Q: What does PBEsol give for titanium lead oxide (TiPb2O6) (P-31m, no. 162) (remark: doubtful)?
A: The one-third of the trace of the high-frequency dielectric tensor is 8.513 and the polarization-averaged long-wavelength refractive index is 2.918.

Task: estimate the PBEsol result for cesium silver oxide (Cs3AgO2) (Ibam, no. 72).
Answer: one-third of the trace of the high-frequency dielectric tensor 4.111 and polarization-averaged long-wavelength refractive index 2.028